Calculated properties

When SrBi2Ta2O9 (space group I4/mmm) is calculated with r2SCAN shifted to the HSE06 gap, the photon energy at which the direct absorption coefficient reaches 1 μm⁻¹ is 4.27 eV, the calculated energy difference ΔE (absorption onset minus band gap) is 0.68 eV, the photon energy at which the direct absorption coefficient reaches 10 μm⁻¹ is 4.96 eV, the optical absorption coefficient for vertical transitions at a wavelength of 589 nm is 0.00 per μm and the ideal PCE at 0.5 μm absorber thickness (direct transitions only) is 0.0 %.

When B2O3 (space group C2/m) is calculated with r2SCAN+rVV10 shifted to the HSE06 gap, the photon energy at which the direct absorption coefficient reaches 1 μm⁻¹ is 7.64 eV, the calculated energy difference ΔE (absorption onset minus band gap) is 1.10 eV, the photon energy at which the direct absorption coefficient reaches 10 μm⁻¹ is 8.84 eV, the optical absorption coefficient for vertical transitions at a wavelength of 589 nm is 0.00 per μm and the ideal PCE at 0.5 μm absorber thickness (direct transitions only) is 0.0 %.

We ran r2SCAN shifted to the HSE06 gap on TaLiF6 (space group R-3) and found that its photon energy at which the direct absorption coefficient reaches 1 μm⁻¹ is 8.71 eV, its calculated energy difference ΔE (absorption onset minus band gap) is 0.05 eV, its photon energy at which the direct absorption coefficient reaches 10 μm⁻¹ is 8.78 eV, its optical absorption coefficient for vertical transitions at a wavelength of 589 nm is 0.00 per μm and its ideal PCE at 0.5 μm absorber thickness (direct transitions only) is 0.0 %.

We ran r2SCAN+rVV10 shifted to the HSE06 gap on C6H5NO2S3 (space group P21/c) and found that its photon energy at which the direct absorption coefficient reaches 1 μm⁻¹ is 3.78 eV, its calculated energy difference ΔE (absorption onset minus band gap) is 0.04 eV, its photon energy at which the direct absorption coefficient reaches 10 μm⁻¹ is 3.99 eV, its optical absorption coefficient for vertical transitions at a wavelength of 589 nm is 0.00 per μm and its ideal PCE at 0.5 μm absorber thickness (direct transitions only) is 0.3 %.

We ran r2SCAN+rVV10 shifted to the HSE06 gap on RbH2I (space group Pmmn) and found that its photon energy at which the direct absorption coefficient reaches 1 μm⁻¹ is 5.74 eV, its calculated energy difference ΔE (absorption onset minus band gap) is 0.15 eV, its photon energy at which the direct absorption coefficient reaches 10 μm⁻¹ is 5.99 eV, its optical absorption coefficient for vertical transitions at a wavelength of 589 nm is 0.00 per μm and its ideal PCE at 0.5 μm absorber thickness (direct transitions only) is 0.0 %.

When Ba2H2O (space group Ibam) is calculated with r2SCAN+rVV10 shifted to the HSE06 gap, the photon energy at which the direct absorption coefficient reaches 1 μm⁻¹ is 3.70 eV, the calculated energy difference ΔE (absorption onset minus band gap) is 0.20 eV, the photon energy at which the direct absorption coefficient reaches 10 μm⁻¹ is 4.33 eV, the optical absorption coefficient for vertical transitions at a wavelength of 589 nm is 0.00 per μm and the ideal PCE at 0.5 μm absorber thickness (direct transitions only) is 0.5 %.

We ran r2SCAN+rVV10 shifted to the HSE06 gap on ZnAgBr3 (space group C2/m) and found that its photon energy at which the direct absorption coefficient reaches 1 μm⁻¹ is 3.91 eV, its calculated energy difference ΔE (absorption onset minus band gap) is 0.80 eV, its photon energy at which the direct absorption coefficient reaches 10 μm⁻¹ is 4.72 eV, its optical absorption coefficient for vertical transitions at a wavelength of 589 nm is 0.00 per μm and its ideal PCE at 0.5 μm absorber thickness (direct transitions only) is 0.6 %.

When Ac2BrF5 (space group Immm) is calculated with r2SCAN shifted to the HSE06 gap, the photon energy at which the direct absorption coefficient reaches 1 μm⁻¹ is 6.85 eV, the calculated energy difference ΔE (absorption onset minus band gap) is 0.17 eV, the photon energy at which the direct absorption coefficient reaches 10 μm⁻¹ is 7.42 eV, the optical absorption coefficient for vertical transitions at a wavelength of 589 nm is 0.00 per μm and the ideal PCE at 0.5 μm absorber thickness (direct transitions only) is 0.0 %.

We ran r2SCAN+U shifted to the HSE06 gap on V3BaO8 (space group P-1) and found that its photon energy at which the direct absorption coefficient reaches 1 μm⁻¹ is 2.82 eV, its calculated energy difference ΔE (absorption onset minus band gap) is 0.16 eV, its photon energy at which the direct absorption coefficient reaches 10 μm⁻¹ is 4.26 eV, its optical absorption coefficient for vertical transitions at a wavelength of 589 nm is 0.00 per μm and its ideal PCE at 0.5 μm absorber thickness (direct transitions only) is 3.4 %.

When ThSe2O7 (space group P21/c) is calculated with r2SCAN shifted to the HSE06 gap, the photon energy at which the direct absorption coefficient reaches 1 μm⁻¹ is 6.04 eV, the calculated energy difference ΔE (absorption onset minus band gap) is 0.07 eV, the photon energy at which the direct absorption coefficient reaches 10 μm⁻¹ is 6.39 eV, the optical absorption coefficient for vertical transitions at a wavelength of 589 nm is 0.00 per μm and the ideal PCE at 0.5 μm absorber thickness (direct transitions only) is 0.0 %.

When AgNa2Br3 (space group Immm) is calculated with r2SCAN+rVV10 shifted to the HSE06 gap, the photon energy at which the direct absorption coefficient reaches 1 μm⁻¹ is 4.83 eV, the calculated energy difference ΔE (absorption onset minus band gap) is 1.31 eV, the photon energy at which the direct absorption coefficient reaches 10 μm⁻¹ is 5.10 eV, the optical absorption coefficient for vertical transitions at a wavelength of 589 nm is 0.00 per μm and the ideal PCE at 0.5 μm absorber thickness (direct transitions only) is 0.0 %.

When CdK4Br6 (space group R-3c) is calculated with r2SCAN+rVV10 shifted to the HSE06 gap, the photon energy at which the direct absorption coefficient reaches 1 μm⁻¹ is 4.77 eV, the calculated energy difference ΔE (absorption onset minus band gap) is 0.26 eV, the photon energy at which the direct absorption coefficient reaches 10 μm⁻¹ is 5.16 eV, the optical absorption coefficient for vertical transitions at a wavelength of 589 nm is 0.00 per μm and the ideal PCE at 0.5 μm absorber thickness (direct transitions only) is 0.0 %.